DFT results

## the reaction MoCp2* + H* → Mo(Cp)* + CpH* on Mo(111)
harmonic transition-state theory on RPBE//rev-vdW-DF2 results
remark: an adsorbate's ring lies on the surface, and has nearly left its metal; the saddle is only one stage's, and another may be higher; DFT didn't follow the whole path
log10 of the forward rate constant in s⁻¹ (200 °C, per site at unit coverages): -2.1
log10 of the forward rate constant in s⁻¹ (300 °C, per site at unit coverages): 0.5
log10 of the forward rate constant in s⁻¹ (400 °C, per site at unit coverages): 2.4

## SiBrCH3* → SiCH3* + Br* elementary reaction on Si-terminated ZrSi2 ((021) facet, axes c < a < b)
harmonic transition-state theory on RPBE//rev-vdW-DF2 results
log10 of the forward rate constant in s⁻¹ (200 °C): 9.0
log10 of the forward rate constant in s⁻¹ (300 °C): 9.6
log10 of the forward rate constant in s⁻¹ (400 °C): 10.1
log10 of the backward rate constant in s⁻¹ (300 °C, per site at unit coverages): 2.9

## splitting of surface-bound HCOOH into surface-bound CHOH and O on the rhodium (211) surface already carrying 1.7 ethylcyclopentadienyl ligands per square nanometer, slab area 1.78 × 10⁻¹⁴ cm² per cell
harmonic transition-state theory on rev-vdW-DF2 results
remark: this method missed its lab check on clean surfaces' barriers
log10 of the forward rate constant in s⁻¹ (200 °C): 3.1
log10 of the forward rate constant in s⁻¹ (300 °C): 4.6
log10 of the forward rate constant in s⁻¹ (400 °C): 5.7
log10 of the backward rate constant in s⁻¹ (300 °C, per site at unit coverages): 1.8

## SiH$_{2}$I$_{2}$* → SiH$_{2}$I* + I* on Si/Ti-terminated Ti$_{5}$Si$_{3}$(0001)
harmonic transition-state theory on rev-vdW-DF2 results
remark: this method missed its lab check on barriers; the program warned about an electronic state; an adsorbate has partly split; it probably has a faster way to split
log10 of the forward rate constant in s⁻¹ (200 °C): 9.0
log10 of the forward rate constant in s⁻¹ (300 °C): 9.6
log10 of the forward rate constant in s⁻¹ (400 °C): 10.0

## CH$_{2}$NCH$_{2}$(ads) → CH$_{2}$NCH(ads) + H(ads) on the Pt(111) surface
harmonic transition-state theory on rev-vdW-DF2 results
remark: this method missed its lab check on barriers
log10 of the forward rate constant in s⁻¹ (200 °C): 6.2
log10 of the forward rate constant in s⁻¹ (300 °C): 7.5
log10 of the forward rate constant in s⁻¹ (400 °C): 8.4
log10 of the backward rate constant in s⁻¹ (300 °C, per site at unit coverages): 5.3

## surface reaction Ta(NH$_{3}$)I(ads) → Ta(NH$_{2}$)(HI)(ads) on N-terminated ε-TaN(10$\bar{1}$1)
harmonic transition-state theory on rev-vdW-DF2 results
remark: this method missed its lab check on barriers; the path's real top is probably higher; only an estimate, as no saddle converged
log10 of the forward rate constant in s⁻¹ (200 °C): -3.8
log10 of the forward rate constant in s⁻¹ (300 °C): -1.0
log10 of the forward rate constant in s⁻¹ (400 °C): 1.1
log10 of the backward rate constant in s⁻¹ (300 °C): 9.2

## adsorbed SiI$_{3}$N(CH$_{3}$)$_{2}$ splitting into adsorbed N(CH$_{3}$)$_{2}$ and SiI$_{3}$ on tetragonal MoSi$_{2}$(110) with Mo/Si termination
harmonic transition-state theory on optB88-vdW//rev-vdW-DF2 results
remark: the same calculation in rev-vdW-DF2 missed its lab check on barriers
log10 of the forward rate constant in s⁻¹ (200 °C): 1.6
log10 of the forward rate constant in s⁻¹ (300 °C): 3.6
log10 of the forward rate constant in s⁻¹ (400 °C): 5.0
log10 of the backward rate constant in s⁻¹ (300 °C, per site at unit coverages): 0.1
log10 of the reaction probability per collision from the gas (300 °C): 0.0

## the reaction (CH3)2NNH2* → CH3N(CH2)NH2* + H* on Ir(111) precovered with 7.8 NH per nm², 1.03 nm² cell
harmonic transition-state theory on optB88-vdW//rev-vdW-DF2 results
remark: the same calculation in rev-vdW-DF2 missed its lab check on clean surfaces' barriers; the layer has a lower arrangement that the search missed; may be too fast, as any rise to the separated fragments isn't counted
log10 of the forward rate constant in s⁻¹ (200 °C): -2.3
log10 of the forward rate constant in s⁻¹ (300 °C): 0.3
log10 of the forward rate constant in s⁻¹ (400 °C): 2.1
log10 of the reaction probability per collision from the gas (300 °C, if the layer doesn't block it): -9.2

## CHC* dissociating to C2* + H* on Al/Cu-terminated η2-CuAl(001) (b < c < a)
harmonic transition-state theory on optB88-vdW//rev-vdW-DF2 results
remark: the same calculation in rev-vdW-DF2 missed its lab check on barriers
log10 of the forward rate constant in s⁻¹ (200 °C): 3.8
log10 of the forward rate constant in s⁻¹ (300 °C): 5.3
log10 of the forward rate constant in s⁻¹ (400 °C): 6.3
log10 of the backward rate constant in s⁻¹ (300 °C, per site at unit coverages): 7.0

## reaction Al(C2H5)2(hfac)* → Al(C2H5)(hfac)* + C2H5* on Al/Cu-terminated θ-CuAl2(101), hfac: hexafluoroacetylacetonate
harmonic transition-state theory on rev-vdW-DF2 results
remark: this method missed its lab check on barriers; an earlier saddle may be higher; further bonds break past the saddle
log10 of the forward rate constant in s⁻¹ (200 °C): 9.1
log10 of the forward rate constant in s⁻¹ (300 °C): 9.9
log10 of the forward rate constant in s⁻¹ (400 °C): 10.4
log10 of the backward rate constant in s⁻¹ (300 °C, per site at unit coverages): 4.8
log10 of the reaction probability per collision from the gas (300 °C): 0.0

## decomposition of Al(C$_{2}$H$_{5}$)$_{3}$* to Al(C$_{2}$H$_{5}$)$_{2}$* + C$_{2}$H$_{5}$* on CH$_{2}$CHCH$_{2}$-covered Al/Ir-terminated IrAl(110) at 2.9 CH$_{2}$CHCH$_{2}$/nm², slab area 1.02 × 10⁻¹⁴ cm² per cell
harmonic transition-state theory on RPBE//rev-vdW-DF2 results
remark: an adsorbed state may be short-lived; it may split as it lands; the barrier may be too high, as the path starts above the reactants' lowest state; the layer rearranges into a higher form than its reference, and a lower one may exist; no saddle was found on the path; may be too fast, as any rise to the separated fragments isn't counted; the reactant is unbound in this method, so this means little
log10 of the forward rate constant in s⁻¹ (200 °C): -2.9
log10 of the forward rate constant in s⁻¹ (300 °C): -0.3
log10 of the forward rate constant in s⁻¹ (400 °C): 1.6

## surface reaction Si$_{3}$H$_{8}$* → SiH$_{3}$SiHSiH$_{3}$* + H* on silicon-terminated TaSi$_{2}$(10$\bar{1}$2) precovered with 3.9 N(CH$_{3}$)$_{2}$/nm², slab area 1.53 × 10⁻¹⁴ cm² per cell
harmonic transition-state theory on optB88-vdW//rev-vdW-DF2 results
remark: the same calculation in rev-vdW-DF2 missed its lab check on clean surfaces' barriers; an adsorbed state may be short-lived; it may split as it lands; the saddle has no imaginary mode on a rigid slab; the layer rearranges into a higher form than its reference, and a lower one may exist; the saddle is mainly another motion than the bond's breaking
log10 of the forward rate constant in s⁻¹ (200 °C): -2.4
log10 of the forward rate constant in s⁻¹ (300 °C): -0.3
log10 of the forward rate constant in s⁻¹ (400 °C): 1.1

## surface reaction SiH$_{3}$Cl* → SiH$_{2}$Cl* + H* on the (111) face of NiSi with mixed Ni–Si termination and 1.9 preadsorbed OCH(CH3)CH2N(CH3)2 per nm², 1.54 nm² cell, dmap: 1-dimethylamino-2-propoxide
harmonic transition-state theory on r²SCAN+rVV10//rev-vdW-DF2 results
remark: the same calculation in rev-vdW-DF2 missed its lab check on clean surfaces' barriers; the layer has a lower arrangement that the search missed
log10 of the forward rate constant in s⁻¹ (200 °C): 11.1
log10 of the forward rate constant in s⁻¹ (300 °C): 11.4
log10 of the forward rate constant in s⁻¹ (400 °C): 11.5
log10 of the reaction probability per collision from the gas (300 °C, if the layer doesn't block it): 0.0

## the reaction RhCl(CO)2* → RhCl(CO)* + CO* on Al/Rh-terminated RhAl(110) precovered with 5.9 CH3 per nm², 1.01 nm² cell
harmonic transition-state theory on r²SCAN+rVV10//rev-vdW-DF2 results
remark: the same calculation in rev-vdW-DF2 missed its lab check on clean surfaces' barriers; it may split as it lands; may be too fast, as any rise to the separated fragments isn't counted
log10 of the forward rate constant in s⁻¹ (200 °C): 11.5
log10 of the forward rate constant in s⁻¹ (300 °C): 11.7
log10 of the forward rate constant in s⁻¹ (400 °C): 11.8

## the reaction Sc(acac)3* → Sc(CH3C(O)CHC(CH2)O)(acac)2* + H* on Sc/Si-terminated ScSi(010) (axes c < a < b), acac: acetylacetonate
harmonic transition-state theory on r²SCAN+rVV10//rev-vdW-DF2 results
remark: the same calculation in rev-vdW-DF2 missed its lab check on barriers
log10 of the forward rate constant in s⁻¹ (200 °C): 6.8
log10 of the forward rate constant in s⁻¹ (300 °C): 8.0
log10 of the forward rate constant in s⁻¹ (400 °C): 8.8
log10 of the backward rate constant in s⁻¹ (300 °C, per site at unit coverages): 2.9
log10 of the reaction probability per collision from the gas (300 °C): 0.0

## the reaction Pt(CH3)3(Cp)* → Pt(cyclo[CCHCHCHCH])(CH3)3* + H* on Si-terminated PtSi(011) (axes b < a < c) precovered with 5.7 I per nm², 1.58 nm² cell
harmonic transition-state theory on optB88-vdW//rev-vdW-DF2 results
remark: the same calculation in rev-vdW-DF2 missed its lab check on clean surfaces' barriers; the surface itself rearranges; the layer rearranges into a higher form than its reference, and a lower one may exist; may be too fast, as any rise to the separated fragments isn't counted
log10 of the forward rate constant in s⁻¹ (200 °C): -7.4
log10 of the forward rate constant in s⁻¹ (300 °C): -4.1
log10 of the forward rate constant in s⁻¹ (400 °C): -1.8

## splitting of CH$_{2}$C(CH)CH$_{2}$* into CH$_{2}$CCH* + CH$_{2}$* on the mixed hafnium/nitrogen-terminated HfN(100) surface
harmonic transition-state theory on RPBE//rev-vdW-DF2 results
log10 of the forward rate constant in s⁻¹ (200 °C): -4.4
log10 of the forward rate constant in s⁻¹ (300 °C): -1.3
log10 of the forward rate constant in s⁻¹ (400 °C): 0.9
log10 of the backward rate constant in s⁻¹ (300 °C, per site at unit coverages): 2.2

## reaction Ti(N(CH3)2)2Cl2* → Ti(CH3NCH2)(N(CH3)2)Cl2* + H* on Al-terminated γ-TiAl(110) precovered with 17.5 Al per nm², slab area 1.37 × 10⁻¹⁴ cm² per cell
harmonic transition-state theory on r²SCAN+rVV10//rev-vdW-DF2 results
remark: the same calculation in rev-vdW-DF2 missed its lab check on clean surfaces' barriers; the energy of spin polarization is rev-vdW-DF2's; the barrier may be too high, as the path starts above the reactants' lowest state; the barrier may be too low, as DFT didn't follow the whole path; the slab's lower magnetic state isn't used; may be too fast, as any rise to the separated fragments isn't counted
log10 of the forward rate constant in s⁻¹ (200 °C): 5.4
log10 of the forward rate constant in s⁻¹ (300 °C): 6.8
log10 of the forward rate constant in s⁻¹ (400 °C): 7.7

## the reaction COH* → CO* + H* on Si/Ti-terminated C54-TiSi2(131) (axes a < b < c)
harmonic transition-state theory on r²SCAN+rVV10//rev-vdW-DF2 results
remark: the same calculation in rev-vdW-DF2 missed its lab check on barriers
log10 of the forward rate constant in s⁻¹ (200 °C): 6.9
log10 of the forward rate constant in s⁻¹ (300 °C): 8.0
log10 of the forward rate constant in s⁻¹ (400 °C): 8.7
log10 of the backward rate constant in s⁻¹ (300 °C, per site at unit coverages): -0.5

## the reaction Zr(cyclo[C(CH2)CHCHCHCH])(CH3O)(MeCp)(CH3)* → Zr(CH3O)(MeCp)(CH3)* + cyclo[C(CH2)CHCHCHCH]* on Al-terminated D023-ZrAl3(110)
harmonic transition-state theory on optB88-vdW//rev-vdW-DF2 results
remark: the same calculation in rev-vdW-DF2 missed its lab check on barriers; the saddle is mainly another motion than the bond's breaking
log10 of the forward rate constant in s⁻¹ (200 °C): -0.6
log10 of the forward rate constant in s⁻¹ (300 °C): 1.7
log10 of the forward rate constant in s⁻¹ (400 °C): 3.3
log10 of the backward rate constant in s⁻¹ (300 °C, per site at unit coverages): -2.0

## Ru(acac)3* → Ru(acac)2* + acac* on CH$_{3}$-modified Ru(0001) (CH$_{3}$ coverage 5.0 nm⁻²), 1.59 nm² cell, acac: acetylacetonate
harmonic transition-state theory on r²SCAN+rVV10//rev-vdW-DF2 results
remark: the same calculation in rev-vdW-DF2 missed its lab check on clean surfaces' barriers; the barrier may be too high, as the path starts above the reactants' lowest state; a lower path may have been missed; may be too fast, as any rise to the separated fragments isn't counted
log10 of the forward rate constant in s⁻¹ (200 °C): -7.6
log10 of the forward rate constant in s⁻¹ (300 °C): -3.6
log10 of the forward rate constant in s⁻¹ (400 °C): -0.8
log10 of the reaction probability per collision from the gas (300 °C, if the layer doesn't block it): -13.0

## the reaction SiH3Cl* → SiH3* + Cl* on Si-terminated Mo3Si(110) precovered with 17.0 O per nm², 1.35 nm² cell
harmonic transition-state theory on r²SCAN+rVV10//rev-vdW-DF2 results
remark: the same calculation in rev-vdW-DF2 missed its lab check on clean surfaces' barriers; the surface itself rearranges; the layer rearranges into a lower form than its reference; it may split as it lands; the layer has a lower arrangement that the search missed; the barrier may be too high, as the path starts above the reactants' lowest state; counts from the reactant's rearranged layer; the top may be too high, as its layer is in a higher form than the reactant's; the search may have missed a lower arrangement of the layer; may include a further rebuilding of the surface
log10 of the forward rate constant in s⁻¹ (200 °C): -20.9
log10 of the forward rate constant in s⁻¹ (300 °C): -15.3
log10 of the forward rate constant in s⁻¹ (400 °C): -11.4

## reaction SiN(CH3)2* → N(CH3)2* + Si* on Ru/Si-terminated CsCl-type RuSi(110) precovered with 6.2 C per nm², slab area 0.97 × 10⁻¹⁴ cm² per cell
harmonic transition-state theory on r²SCAN+rVV10//rev-vdW-DF2 results
remark: the same calculation in rev-vdW-DF2 missed its lab check on clean surfaces' barriers; the surface itself rearranges; the layer rearranges into a higher form than its reference, and a lower one may exist; an adsorbed state may be short-lived; the saddle has no imaginary mode on a rigid slab; may include a further rebuilding of the surface; the barrier may be too low, as DFT didn't follow the whole path; the saddle is mainly another motion than the bond's breaking
log10 of the forward rate constant in s⁻¹ (200 °C): 1.4
log10 of the forward rate constant in s⁻¹ (300 °C): 3.3
log10 of the forward rate constant in s⁻¹ (400 °C): 4.7

## reaction Ni(acac)* → Ni* + acac* on Al-terminated Ni2Al3(10-11), acac: acetylacetonate
harmonic transition-state theory on r²SCAN+rVV10//rev-vdW-DF2 results
remark: the same calculation in rev-vdW-DF2 missed its lab check on barriers; the barrier may be too low, as DFT didn't follow the whole path; the barrier may be far too high, as the path may not begin at the reactant's lowest pose; an earlier saddle may be higher
log10 of the forward rate constant in s⁻¹ (200 °C): 1.0
log10 of the forward rate constant in s⁻¹ (300 °C): 3.3
log10 of the forward rate constant in s⁻¹ (400 °C): 4.8
log10 of the backward rate constant in s⁻¹ (300 °C, per site at unit coverages): 4.4